{"formula": "B8 AlP", "xc": "DFT (r2SCAN)", "unscreened plasma frequency ωp from the r²SCAN functional [eV]": 3.10, "ρ(300 K) for 8 nm × 8 nm wire from r2SCAN [μΩ·cm]": 47.7, "ρph(77 K) from Ziman's formula with r2SCAN [μΩ·cm]": 3.23, "r2SCAN relative temperature coefficient of the electron-phonon resistivity, d(ln ρ)/dT, at 300 K [% per K]": 0.40, "Drude relaxation time at 300 K (r2SCAN) [fs]": 14.6, "ratio of the largest to the smallest principal resistivity": 1.80}
{"formula": "Rh2CaO4", "sg": "P2/m", "xc": "DFT (r2SCAN)", "crystal density [g/cm³]": 6.02, "E_compound − E_competing phases [meV/atom]": 83, "atomization energy per atom [eV atom⁻¹]": 5.05}
{"formula": "InPtLa", "sg": "P-62m", "xc": "isotropic Eliashberg theory in PBEsol", "Tc (isotropic Migdal–Eliashberg) [K]": 0.5}
{"formula": "NbO3CN", "sg": "C2", "xc": "r²SCAN, of the electrons alone, at long wavelengths", "optical anisotropy Δn": 0.344, "refractive index (RI)": 2.038}